Computed values

electron-impact cleavage of gaseous [MgF2]2 into the monomer cation MgF2⁺, a neutral MgF2 monomer and 2 outgoing electrons by CCSD(T)//ωB97X-D3(BJ) (remark: not checked against measurements) => 0 K thermochemical limit for the reaction 15.59 eV
Al3Os2 (space group I4/mmm), freestanding 0.36-nm-thick (101)-oriented thin film, 6 atomic layers, symmetric Al termination, as-cut d_12 = 0.59 Å to the subsurface Al layer, T = 300 K, I ∥ [010] by r2SCAN meta-GGA (remark: not checked against measurements) => ballistic Landauer conductance per unit width at μ − E_F = -0.2 eV 1.72 G₀/nm, ballistic Landauer conductance per unit width at μ − E_F = -0.1 eV 2.62 G₀/nm, ballistic Landauer conductance per unit width at μ − E_F = +0.1 eV 2.28 G₀/nm, ballistic Landauer conductance per unit width at μ − E_F = +0.2 eV 1.52 G₀/nm
2H-aluminum nitride, point defect Ag_Al, charge +1, spin 3/2, about C3v symmetry, nucleus: Al with 4 N at 1.88 to 1.89 Å, 3.14 Å from the atom with the most spin, mean of 3 alike by r²SCAN on HSE06 geometries => ²⁷Al quadrupolar coupling constant 3.08 MHz, site spin magnetisation (Voronoi-cell integration) 0.001 electrons
adsorbate-free Cu(111), band of the Mo-Cl stretch of Cl bonded to Mo (one mode per cell) at the reacting site after the step MoO2Cl2 → MoO2Cl* + Cl*, cell area 0.9 nm² by r²SCAN+rVV10 (remark: not checked against measurements; the product may have lower forms) => infrared band strength per cell for out-of-plane polarisation 33 km/mol
shorted FeCAP made of (111)-oriented Pca21 HfO2 and Ru(0001) electrodes, 6 cation planes thick, hcp Ru strained to fit the film, abrupt single-domain model, polarization counted from cubic fluorite, with 1/2 O added and 1/2 H added for each outermost cation at its top interface by RPBE on r²SCAN+rVV10 geometries (remark: not checked against measurements) => difference in electron barrier height averaged over both contacts (upward minus downward polarisation) -0.16 eV, energy difference between polarization states (up minus down) -0.05 J/m²
reaction AlCl3* → AlCl2* + Cl* on Al-terminated θ-CuAl2(001) precovered with 2.2 acac per nm², 1.83 nm² cell, acac: acetylacetonate by harmonic transition-state theory on optB88-vdW//rev-vdW-DF2 (remark: the same calculation in rev-vdW-DF2 missed its lab check on clean surfaces' barriers; the surface itself rearranges; the layer rearranges into a lower form than its reference; the saddle has no imaginary mode on a rigid slab; counts from the reactant's rearranged layer; the top may be too high, as its layer is in a higher form than the reactant's; may be too fast, as any rise to the separated fragments isn't counted) => log10 of the rate constant of the forward reaction in s⁻¹ at 200 °C 7.3, log10 of the rate constant of the forward reaction in s⁻¹ at 300 °C 8.1, log10 of the rate constant of the forward reaction in s⁻¹ at 400 °C 8.7
amorphous InGaZnO_x (In/Ga/Zn molar ratio 1/1/4), O atom (neighbours Zn at 1.95 Å (which has 4 O), In at 2.12 Å (4 O), In at 2.15 Å (4 O), Zn at 2.26 Å (4 O); 2.56 Å from the defect) at an O vacancy (charge 0; the missing O was bonded to 1 In, 1 Ga and 2 Zn; nearest metals Ga at 1.6 Å, Zn at 1.7 Å, In at 2.1 Å, Zn at 2.6 Å and Ga at 3.3 Å), 1 eV smearing, energy calibration from the experimental ZnO peak position by r²SCAN with a full core hole (remark: such values missed their lab check; a learned potential made the glass) => X-ray absorption onset E_onset at the O K edge (0.25 Mb criterion) 531.43 eV, O K-edge XAS centroid (528–548 eV) 538.27 eV, photon energy of the 1st of 3 absorption maxima at the oxygen K edge 533.0 eV, O K-edge NEXAFS peak energy (2nd peak out of 3) 535.7 eV, position of the 3rd of 3 oxygen K-edge X-ray absorption peaks 545.9 eV
reaction Rh(Cp)* + O* → Rh(cyclo[CCHCHCHCH])* + OH* on Rh(100) by RPBE//rev-vdW-DF2 => E_act vs. separately adsorbed reactants 1.67 eV
atomic Al adsorbed on Al/Rh-terminated RhAl(110) precovered with 15.8 Al per nm², 1.01 nm² cell by RPBE//rev-vdW-DF2 (remark: the same calculation in rev-vdW-DF2 missed its lab check on clean surfaces; the surface itself rearranges) => formation energy referenced to solid Al 0.64 eV, ΔΔE_ads vs. clean surface (positive = weaker binding) 1.00 eV
B-Nb2O5 (space group C2/c), K on Nb's site by r2SCAN meta-GGA => net atomic charge of K from Bader analysis, defect charge state +4 0.88 e, net atomic charge of K from Bader analysis, defect charge state +3 0.87 e, net atomic charge of K from Bader analysis, defect charge state 0 0.85 e, net atomic charge of K from Bader analysis, defect charge state -1 0.85 e, net atomic charge of K from Bader analysis, defect charge state -2 0.84 e, net atomic charge of K from Bader analysis, defect charge state -4 0.83 e
amorphous ternary oxide containing indium and gallium in a mole ratio of 1 to 2, O atom (bonded to 1 In and 2 Ga at 1.89 to 2.11 Å) (the lower in coupling of 2 such), pristine structure from quench run 5 by r²SCAN with semicore states (remark: such values missed their lab check; a learned potential made the glass) => oxygen-17 quadrupolar coupling C_Q 3.58 MHz
bixbyite indium oxide (space group Ia-3), Mg_In–Hf_In center, charge +1, spin 1/2, on the In site with 6 O at a mean 2.18 Å and the In site with 6 O at a mean 2.19 Å, about C1 symmetry, nucleus: In with 6 O at 2.12 to 2.32 Å, 4.82 Å from the atom with the most spin by PBEsol on HSE06 geometries => e²Qq/h of ¹¹⁵In -90.8 MHz, site spin magnetisation (Voronoi-cell integration) 0.002 electrons
an O vacancy near the interface of amorphous HfO2 on amorphous SiO2, 1.4 Å into the amorphous SiO2 from interface 2, total charge +1, reaction: H in the O vacancy → the vacancy + H on a nearby anion by HISS + transition-state theory with a kT/h prefactor (remark: one path at one site in one model; an end point may not be fully relaxed; may include a change elsewhere in the stack; more than one step, with one saddle converged; not checked against measurements) => log10 k_r (s⁻¹, ZPE-corrected, T = 125 °C) -15.4, log10 k_r (s⁻¹, ZPE-corrected, T = 400 °C) -3.6
nitrided SiO2 on (001) silicon, regular Si-Si bond with added H and OH (charge 0; 1.0 Å into the Si from the interface; nearest its centre are O at 1.0 Å, H at 1.4 Å and Si at 1.5 Å) in a stack by PBEsol on HSE06 geometries (remark: atoms' shifts narrowly missed their lab check; one small model of the interface) => defect-induced O 1s BE shift in the initial-state approximation (one atom, 3.9 Å from the defect center) 0.06 eV, defect-induced Si 2p BE shift in the initial-state approximation (one atom, 4.4 Å from the defect center) -0.16 eV, defect-induced Si 2p BE shift in the initial-state approximation (one atom, 4.6 Å from the defect center) -0.11 eV, defect-induced Si 2p BE shift in the initial-state approximation (one atom, 4.8 Å from the defect center) -0.07 eV, initial-state Si 2p core-level shift (CLS) in binding energy due to the defect for a single atom at 5.1 Å from its centre (lower in value of 2 inequivalent sites there) -0.07 eV, defect-induced ΔE_B(Si 2p) (initial state, one atom 5.1 Å from the defect center, higher of 2 distinct values there) -0.01 eV
cubic boron arsenide (space group F-43m), vanadium on the B site, lowest-energy structure taken separately for each charge by HSE06 hybrid DFT (remark: not checked against measurements) => formation energy change ΔE_form of the defect in charge state 0 for a -1.5% hydrostatic change in cell volume 248 meV, formation energy change ΔE_form of the defect in charge state 0 for a +1.5% hydrostatic change in cell volume -242 meV, formation energy shift for q = 0 under -2% in-plane biaxial strain on (001), energetically preferred orientation 477 meV, formation energy shift for q = 0 under +2% in-plane biaxial strain on (001), energetically preferred orientation -508 meV, change in defect formation energy at -1% strain under uniaxial stress along [110] for charge state 0, most favorable orientation 118 meV, change in defect formation energy at +1% strain under uniaxial stress along [110] for charge state 0, most favorable orientation -126 meV
diamond(111), with one H on each top C atom, after adsorbing 2.3 O per nm², removal of one surface atom as CO(g), 0.88 nm² surface cell by RPBE//r²SCAN+rVV10 (remark: not checked against measurements; an upper bound) => lowest removal energy found among the sites, with any ligands supplied by the surface 4.03 eV
hexagonal lanthanum oxide (space group P-3m1), Si_La–N_O center, lowest-energy structure taken separately for each charge by HSE06 hybrid DFT (remark: not checked against measurements) => formation energy change ΔE_form of the defect in charge state 0 for a -1.5% hydrostatic change in cell volume -28 meV, formation energy change ΔE_form of the defect in charge state 0 for a +1.5% hydrostatic change in cell volume 3 meV, E_form(ε_biax = -2%) − E_form(ε_biax = 0), (001) plane, q = 0 -522 meV, E_form(ε_biax = +2%) − E_form(ε_biax = 0), (001) plane, q = 0 306 meV, change in defect formation energy at -1% strain under uniaxial stress along [100] for charge state 0, most favorable orientation -44 meV, change in defect formation energy at +1% strain under uniaxial stress along [100] for charge state 0, most favorable orientation 20 meV
zirconium diboride (space group P6/mmm), point defect Mg_Zr by RPBE on r²SCAN geometries (remark: not checked against measurements; may not be converged with the cell's size) => Mg impurity formation energy, referenced to bulk Mg and bulk Zr 2.71 eV
initially bare rutile GeO2(110), after replacing 3.7 O per nm² by 2 F each, reaction O(surface) + F2(g) → 2 F(surface) + 1/2 O2(g), 1.07 nm² cell by rev-vdW-DF2//r²SCAN+rVV10 (remark: not checked against measurements; sensitive to the slab's thickness) => mean reaction energy between zero coverage and this coverage -4.12 eV
nitrogen interstitial close to the amorphous Al2O3/amorphous InGa3Zn2O8 interface, 0.7 Å into the amorphous InGa3Zn2O8 from interface 2, bonded to 1 In + 2 O at charge +3, bonded to 1 Ga + 1 O + 2 Zn at charge -1 by HISS (remark: one site in one model; includes a wider rearrangement of the stack; not converged with the cell's size; the same calculation in HSE06 missed its lab check) => (+3/+2) charge transition level above the a-InGa3Zn2O8 VBM 2.20 eV
adsorbate-free Co(0001), C atom (bonded to H and 2 C, and to Co of the surface; one of 3 alike) of intact adsorbed benzotriazole, surface coverage 1.19 nm⁻² by r²SCAN ΔSCF on r²SCAN+rVV10 geometries (remark: not checked against measurements) => core-level C 1s binding-energy shift (relative to C bonded to H and 2 C in gaseous benzotriazole, a mean over 3 such atoms, after adding the adsorbate-free surface's work function) -1.02 eV, initial-state part of the C 1s shift (relative to C bonded to H and 2 C in gaseous benzotriazole, a mean over 3 such atoms, after adding the adsorbate-free surface's work function) 1.80 eV, final-state (screening) part of the C 1s shift (relative to C bonded to H and 2 C in gaseous benzotriazole, a mean over 3 such atoms, after adding the adsorbate-free surface's work function) -2.82 eV
[Ce(CO3)(H2O)7]⁺ in aqueous solution, capped square antiprismatic, doublet, ligand bound by 2 O; ligand, in any protonation state: carbonate by ωB97M-V/SMD//B3LYP-D4 with 12 explicit outer waters => summed IAO partial charge of the outer waters 0.19 e
a-Al2O3 functionalized with OH at 7.2 groups/nm², N atom (in a molecule with no bond to the surface; bonded to 2 C and Si; accepting an H bond from O) of intact adsorbed SiH3(NiPr2), surface coverage 0.90 nm⁻² by r²SCAN+rVV10 (remark: one small patch, and a learned potential made the glass; the surface is metastable, as it has a lower form) => smallest bond length d(N–C) 1.49 Å, longest N–C bond 1.50 Å, N-Si bond distance 1.75 Å, H-to-acceptor distance in the hydrogen bond received from oxygen 1.76 Å, vertical position with respect to the top non-H surface atom prior to adsorption 1.1 Å
HfO2 (space group Pca21), C on O's site next to Si on Hf's site, charge -1, spin 1/2, on the O site with 4 Hf at a mean 2.18 Å, about C1 symmetry, nucleus: Hf with 6 O at 2.05 to 2.29 Å and 1 C at 2.42 Å, 2.42 Å from the atom with the most spin by HSE06 hybrid DFT (remark: this charge is never the stable one; the electron may be partly the host's own) => site spin magnetisation (Voronoi-cell integration) 0.007 electrons, d-orbital spin population in the atom's PAW sphere 0.005 electrons